Calculated properties

N1 Sc1 Sn1 (#187); DFT-LDA; formation energy: -0.99 eV/atom
Br6 Ca1 Cs2 Sr1 (#225); DFT (PBEsol); shear modulus (Hill average): 9.46 GPa; Young's modulus (Hill average): 24.62 GPa; elastic constant C11: 48.18 GPa; elastic constant C12: 6.79 GPa; elastic constant C44: 5.26 GPa
La1 N2 O1 Ta1 (#26); evGW@r2SCAN; calculated band gap: 2.25 eV; vs measured: La1 N2 O1 Ta1 (phase not stated): optical gap 2.0 eV (powder, diffuse reflectance onset)
Al3 Ba2 In1 Se4 Te4 (#6); r2SCAN meta-GGA; volume: 33.8 Å³/atom
Ca2CdIBr5 (Cm); PET-OMAD-S+D3(BJ) (machine-learned potential) (remark: without LO-TO splitting); highest zone-center phonon frequency: 240 cm-1
Bi1 Br1 Ca4 S2 (#139); r2SCAN meta-GGA; volume: 27.3 Å³/atom
Ti2 W1 (#63); MACE-MPA-0 (machine-learned potential); volume: 16.2 Å³/atom
In1 N4 Sc3 (#47), +2.4% biaxial strain in the (010) plane, other dimensions held; revTPSS; calculated band gap: 0.70 eV
Au1 P2 (#14); PET-MAD-S 1.6 (machine-learned potential); formation energy: -0.07 eV/atom
half-Heusler LiInGe; DFT-LDA; density of states within about 0.2 eV of the Fermi level: 0.038 states/eV per atom
Ag2 Sn3 (#164), on the lattice of Ag2In3; MACE-MPA-0 (machine-learned potential); lowest optical phonon at the zone centre (negative if imaginary): 27.98 cm⁻¹
galena (lead sulfide) (#225), +2% biaxial strain in the (111) plane; r2SCAN meta-GGA; energy relative to the unstrained cell: 5.400 meV/atom; mean in-plane stress, positive in tension: 1.598 GPa
Hg4 Mg1 S4 Te1 (#44); DFT-LDA; formation energy: -0.46 eV/atom
Ag2 Se3 Si1 (#44); DFT (PBEsol); density of states within about 0.2 eV of the Fermi level: 0.100 states/eV per atom; shear modulus (Hill average): 13.24 GPa; Young's modulus (Hill average): 36.80 GPa; Poisson's ratio (Hill average): 0.389; longitudinal speed of sound in a polycrystal: 3.628 km/s; transverse speed of sound in a polycrystal: 1.545 km/s
Cu1 In1 (#194), -3% uniaxial strain along [1-100]; r2SCAN+D3(BJ); volume: 18.1 Å³/atom
F6 Rb2 Zn1 (#225); r2SCAN+SOC (remark: doubtful: a missing or small moment may come from starting with too little spin, or none); density of states within about 0.2 eV of the Fermi level: 1.049 states/eV per atom
chlorofluoromethane (#4), at 4 GPa; rVV10; calculated smallest direct gap: 5.901 eV
CdZn3S4 (Amm2), +1.6% biaxial strain in the (001) plane, other dimensions held; r2SCAN meta-GGA (remark: without LO-TO splitting); highest zone-center phonon frequency: 321 cm-1
B1 chromium monocarbide, +1.6% biaxial strain in the (110) plane; optB88-vdW; density of states within about 0.2 eV of the Fermi level: 0.903 states/eV per atom; mean Fermi velocity: 2.484 10⁵ m/s; spin polarisation near the Fermi level: 55.47 %; largest spin moment on one atom: 1.654 μB
Hf1 N4 Nb1 Ti2 (#139); r2SCAN meta-GGA; volume: 10.4 Å³/atom
tetragonal YNbO4 (I41/a); r2SCAN meta-GGA; calculated band gap: 4.33 eV; vs measured: YNbO4 (C2/c): optical gap 4.3 eV (luminescence excitation spectrum)
tin sesquioxide (#148), +2.4% biaxial strain in the (0001) plane; r2SCAN+rVV10; mean in-plane stress, positive in tension: 4.487 GPa
F6 Pd1 Pt1 (#148), -0.5% uniaxial strain along [0001]; r2SCAN meta-GGA (remark: doubtful); shortest distance from F to its first shell of neighbours: 1.970 Å
H1 Li1 O3 Pr2 (#71); PBEsol+SOC; density of states within about 0.2 eV of the Fermi level: 2.046 states/eV per atom; largest spin moment on one atom: 1.828 μB; largest orbital moment on one atom, in size: 1.665 μB